Q: What does B2GP-PLYP-D3(BJ)//ωB97X-D3(BJ) give for the gas-phase dissociative ionization e⁻ + YH(NEtMe)2 → Y(NEtMe)2⁺ (rearranged) + H + 2 e⁻ (remark: not checked against measurements)?
A: The thermochemical threshold energy at 0 K is 7.77 eV.

Task: estimate the CCSD(T)//ωB97X-D3(BJ) result for the gas-phase dissociative ionization e⁻ + PMe2(NHtBu) → PMe2 + NHtBu⁺ (rearranged) + 2 e⁻ (remark: not checked against measurements).
Answer: thermochemical threshold energy at 0 K 8.30 eV

Task: estimate the ωB97M-V//ωB97X-D3(BJ) result for the dissociative attachment process e + SeCl(NiPr2) → Cl + Se(NiPr2)⁻ in the gas phase (remark: not checked against measurements).
Answer: thermochemical threshold energy at 0 K 1.21 eV

Task: estimate the CCSD(T)//ωB97X-D3(BJ) result for the gas-phase dissociative electron attachment e⁻ + Co(NH2)(chd) → Co(NH2)⁻ + chd (chd: 1,3-cyclohexadiene) (remark: not checked against measurements; a ground state's spin is unsure; spin-contaminated).
Answer: thermochemical threshold energy at 0 K 1.15 eV

Task: estimate the PBE0-D3(BJ)//ωB97X-D3(BJ) result for the gas-phase dissociative ionization e⁻ + SbMe2(NEt2) → SbMe(NEt2)⁺ + CH3 + 2 e⁻ (remark: not checked against measurements).
Answer: thermochemical threshold energy at 0 K 8.60 eV

Task: estimate the r2SCAN-D4//ωB97X-D3(BJ) result for the gas-phase dissociative electron attachment e⁻ + LaCl2(NEt2) → LaCl2 + NEt2⁻ (remark: not checked against measurements).
Answer: thermochemical threshold energy at 0 K 2.88 eV

Q: What does CCSD(T)//ωB97X-D3(BJ) give for the gas-phase DI process e⁻ + WF4(NH2) → 2e⁻ + WF4⁺ + NH2 (remark: not checked against measurements)?
A: The thermochemical threshold energy at 0 K is 12.64 eV.

Task: estimate the CCSD(T)//ωB97X-D3(BJ) result for the gas-phase dissociative ionization e⁻ + VCpF → VCp⁺ + F + 2 e⁻ (remark: not checked against measurements).
Answer: thermochemical threshold energy at 0 K 12.39 eV

Task: estimate the ωB97M-V//ωB97X-D3(BJ) result for the gas-phase dissociative electron attachment e⁻ + Y(NMe2)2(OH) → Y(NMe2)2 + OH⁻ (remark: not checked against measurements).
Answer: thermochemical threshold energy at 0 K 3.74 eV

Q: What does PBE0-D3(BJ)//ωB97X-D3(BJ) give for the gas-phase ion-pair formation e⁻ + ScH(iPr)2 → ScH(iPr)⁺ + iPr⁻ + e⁻ (remark: not checked against measurements)?
A: The thermochemical threshold energy at 0 K is 8.62 eV.

Q: What does B2GP-PLYP-D3(BJ)//ωB97X-D3(BJ) give for the gas-phase ion-pair formation e⁻ + Sb(NEtMe)2(OH) → Sb(NEtMe)(OH)⁻ + NEtMe⁺ (rearranged) + e⁻ (remark: not checked against measurements)?
A: The thermochemical threshold energy at 0 K is 6.55 eV.

Q: What does CCSD(T)//ωB97X-D3(BJ) give for the gas-phase dissociative electron attachment e⁻ + Y(EtCp) → Y + EtCp⁻ (remark: not checked against measurements; a ground state's spin is unsure; an atom's spin-orbit lowering may be too small)?
A: The thermochemical threshold energy at 0 K is 2.51 eV.

Q: What does B2GP-PLYP-D3(BJ)//ωB97X-D3(BJ) give for the gas-phase dissociative electron attachment e⁻ + MgCp(vinyl) → MgCp + C2H3⁻ (remark: not checked against measurements)?
A: The thermochemical threshold energy at 0 K is 2.47 eV.

Task: estimate the ωB97M-V//ωB97X-D3(BJ) result for the gas-phase dissociative electron attachment e⁻ + Zr(OMe)4(SMe2) → Zr(OMe)3(SMe2) + OCH3⁻ (remark: not checked against measurements).
Answer: thermochemical threshold energy at 0 K 3.35 eV

Task: estimate the PBE0-D3(BJ)//ωB97X-D3(BJ) result for the gas-phase dissociative ionization e⁻ + ZrCl2(NMe2) → ZrCl2 + NMe2⁺ (rearranged) + 2 e⁻ (remark: not checked against measurements).
Answer: thermochemical threshold energy at 0 K 9.91 eV

Task: estimate the ωB97M-V//ωB97X-D3(BJ) result for the gas-phase ion-pair formation e⁻ + NbF4(NEtMe) → NbF4⁻ + NEtMe⁺ (rearranged) + e⁻ (remark: not checked against measurements; far from the other functionals).
Answer: thermochemical threshold energy at 0 K 6.51 eV

Task: estimate the ωB97M-V//ωB97X-D3(BJ) result for the gas-phase dissociative electron attachment e⁻ + Sc(NHMe)3 → Sc(NHMe)2 + NHMe⁻ (remark: not checked against measurements).
Answer: thermochemical threshold energy at 0 K 3.62 eV

Task: estimate the B2GP-PLYP-D3(BJ)//ωB97X-D3(BJ) result for the gas-phase dissociative electron attachment e⁻ + CrCp(NH2) → Cr(NH2)⁻ + Cp (remark: not checked against measurements).
Answer: thermochemical threshold energy at 0 K 3.04 eV

Q: What does B2GP-PLYP-D3(BJ)//ωB97X-D3(BJ) give for the gas-phase dissociative ionization e⁻ + SiH2(NMe2) → SiH2 + NMe2⁺ (rearranged) + 2 e⁻ (remark: not checked against measurements)?
A: The thermochemical threshold energy at 0 K is 8.79 eV.

Q: What does r2SCAN-D4//ωB97X-D3(BJ) give for the gas-phase dissociative ionization e⁻ + MgPhCl → MgCl + Ph⁺ + 2 e⁻ (remark: not checked against measurements)?
A: The thermochemical threshold energy at 0 K is 11.01 eV.

Task: estimate the CCSD(T)//ωB97X-D3(BJ) result for the dissociative attachment process e + (SiCl3)2O → Cl + SiCl3OSiCl2⁻ in the gas phase (parent molecule: hexachlorodisiloxane) (remark: not checked against measurements).
Answer: thermochemical threshold energy at 0 K 1.78 eV

Task: estimate the CCSD(T)//ωB97X-D3(BJ) result for the dissociative attachment process e + TaCl5(AsH3) → Cl + TaCl4(AsH3)⁻ in the gas phase (remark: not checked against measurements).
Answer: thermochemical threshold energy at 0 K 1.73 eV

Task: estimate the PBE0-D3(BJ)//ωB97X-D3(BJ) result for the gas-phase dissociative ionization e⁻ + PMe2(SiMe3) → PMe(SiMe3) + CH3⁺ + 2 e⁻ (remark: not checked against measurements).
Answer: thermochemical threshold energy at 0 K 12.96 eV

Q: What does B2GP-PLYP-D3(BJ)//ωB97X-D3(BJ) give for the gas-phase dissociative ionization e⁻ + Mo(NMe2) → Mo + NMe2⁺ (rearranged) + 2 e⁻ (remark: not checked against measurements)?
A: The thermochemical threshold energy at 0 K is 8.06 eV.

Q: What does r2SCAN-D4//ωB97X-D3(BJ) give for the gas-phase dissociative electron attachment e⁻ + V(NtBu)Br3 → VBr3 + NtBu⁻ (remark: not checked against measurements; the double hybrid and the other functionals disagree)?
A: The thermochemical threshold energy at 0 K is 3.95 eV.

Task: estimate the B2GP-PLYP-D3(BJ)//ωB97X-D3(BJ) result for the gas-phase ion-pair formation e⁻ + NbCl5(py) → NbCl4(py)⁺ + Cl⁻ + e⁻ (py: pyridine) (remark: not checked against measurements).
Answer: thermochemical threshold energy at 0 K 6.49 eV

Q: What does r2SCAN-D4//ωB97X-D3(BJ) give for the gas-phase ion-pair formation e⁻ + NbF5(NMe3) → NbF4(NMe3)⁺ + F⁻ + e⁻ (remark: not checked against measurements)?
A: The thermochemical threshold energy at 0 K is 8.92 eV.

Task: estimate the PBE0-D3(BJ)//ωB97X-D3(BJ) result for the electron-induced ion-pair dissociation of gaseous Fe(CO)4(N2) into N2⁺ and Fe(CO)4⁻ (remark: not checked against measurements; the double hybrid and the other functionals disagree).
Answer: thermochemical threshold energy at 0 K 14.02 eV

Q: What does B2GP-PLYP-D3(BJ)//ωB97X-D3(BJ) give for the gas-phase dissociative electron attachment e⁻ + Al(OH)(Me-amd)2 → Al(Me-amd)2 + OH⁻ (Me-amd: N,N'-dimethylacetamidinato) (remark: not checked against measurements)?
A: The thermochemical threshold energy at 0 K is 3.93 eV.

Task: estimate the CCSD(T)//ωB97X-D3(BJ) result for the gas-phase ion-pair formation e⁻ + AsCl2(NHtBu) → AsCl(NHtBu)⁺ + Cl⁻ + e⁻ (remark: not checked against measurements).
Answer: thermochemical threshold energy at 0 K 6.50 eV

Task: estimate the B2GP-PLYP-D3(BJ)//ωB97X-D3(BJ) result for the gas-phase ion-pair formation e⁻ + TaCl3(OiPr)2 → TaCl3(OiPr)⁻ + OiPr⁺ (rearranged) + e⁻ (remark: not checked against measurements).
Answer: thermochemical threshold energy at 0 K 8.73 eV

Task: estimate the r2SCAN-D4//ωB97X-D3(BJ) result for the gas-phase dissociative electron attachment e⁻ + S(NHMe)(NEtMe) → S(NHMe)⁻ + NEtMe (remark: not checked against measurements).
Answer: thermochemical threshold energy at 0 K 0.85 eV